Computed values

Compound; System; Functional; Remark; Result
amorphous HfO2 surface with an OH density of 6.7 nm⁻²; "MoCl5 adsorbed on a full inhibitor layer of acetic acid (bound by AcOH + OH* → C2H3O2* + H2O; 6.7 per nm²), less one molecule per cell,, in-plane cell area 1.19 nm²"; r2SCAN+rVV10; one patch of a glass that a learned potential made; "shortest distance from the molecule's Cl to the surface's H 2.35 Å; shortest distance from the molecule's Mo to an inhibitor's O 1.99 Å; height of the precursor's Mo above the undisturbed layer's top heavy atom 1.0 Å; net Bader charge of the adsorbed molecule -0.25 e"
SiOCH model surface of methylated a-SiO2 (2.8 Si-CH3/nm², 1.4 OH/nm²); chlorotrimethylsilane adsorbed, in-plane cell area 1.45 nm²; r2SCAN+rVV10; "one patch of a glass that a learned potential made; the slab may have a lower form"; "shortest distance from the molecule's Cl to the surface's H 2.21 Å; net Bader charge of the adsorbed molecule 0.04 e"